Calculated properties

With WC, we obtain for V$_{2}$MoAu [P4/mmm] a N(E) within ~0.4 eV of E$_{F}$ of 1.086 states/eV per atom.
Calculations on Cs2PdS2 [Immm] with r²SCAN+SOC yield a ΔH$_{f}$ of -1.08 eV/atom.
Calculations on NbTa8 [I4/mmm] with DFT (PBEsol) yield a bulk modulus B$_{0}$ of 204 GPa.
Calculations on Pd$_{7}$InGe$_{2}$ [I4/mmm] with HSE06 hybrid DFT (remark: doubtful: it includes the strain energy of another functional's geometry) yield a ΔH$_{f}$ of -0.67 eV/atom.
With DFT (PBEsol), we obtain for the (110) surface of PtNi$_{5}$ [P4/mmm] (3.6 Å thin film) a surface formation energy of 2.46 J/m2.
Calculations on Co$_{7}$Pt [Fm$\bar{3}$m] with DFT (PBEsol) yield a net spin moment of 1.48 μB per atom.
With r2SCAN meta-GGA, we obtain for LaIrRhO$_{6}$ [P312] (remark: not the ground state) a net spin moment of 0.33 μB per atom.
With mBJ, we obtain for As replacing P (AsP) in Mg$_{2}$BiPO$_{6}$ [Cmcm] (on 1 of 4 sublattice sites) a calculated largest E$_{g}$ near the Fermi energy of 5.080 eV and a calculated E$_{LUMO}$ − E$_{HOMO}$ of 5.080 eV.
Calculations on Y$_{2}$Co$_{2}$Ga [P4/mbm] with r2SCAN meta-GGA (remark: doubtful: it relaxed to a cell whose proportions differ from the given one's by over 8%) yield a ΔH$_{f}$ of -0.24 eV/atom.
With DFT (PBEsol), we obtain for AgSb$_{3}$Te$_{4}$ [I4/mmm] a N(E) within ~0.4 eV of E$_{F}$ of 0.470 states/eV per atom.
With DFT (PBEsol), we obtain for W2Fe3Si [P63/mmc] a N(E) within ~0.4 eV of E$_{F}$ of 1.091 states/eV per atom, a spin polarisation of the electronic states near the Fermi level of -29.66 % and a maximum spin magnetic moment on a single atom of 1.339 μB.
Calculations on SrSnF$_{6}$ [Fm$\bar{3}$m] with PBEsol+D3(BJ) (remark: without LO-TO splitting) yield a highest Γ-point phonon frequency of 597 cm^-1.
Calculations on C substituting for N (next to 1 Al) in In3AlN3P [P3m1] (1 in 12) with optPBE-vdW yield a N(E) within ~0.4 eV of E$_{F}$ of 0.078 states/eV per atom.
Calculations on an ultrathin sheet of BiSbSe$_{3}$ [Pmn2$_{1}$] (3-layer-thick film) with HSEsol (remark: doubtful) yield a VBM depth below vacuum of 5.34 eV.
With r²SCAN+D3(BJ), we obtain for ZrSn$_{4}$S$_{2}$Se$_{8}$ [Cm] a length of lattice vector a of 14.10 Å, a length of lattice vector b of 3.782 Å, a lattice parameter c of 14.50 Å, a ρ of 5.425 g/cm^3, a mean distance to the closest neighbouring atom of 2.660 Å and an angle between the a and c axes of the conventional cell of 92.82 °.
Calculations on PdNi$_{2}$Al$_{3}$ [P4/mmm] with optB86b-vdW yield a N(E) within ~0.2 eV of E$_{F}$ of 0.389 states/eV per atom.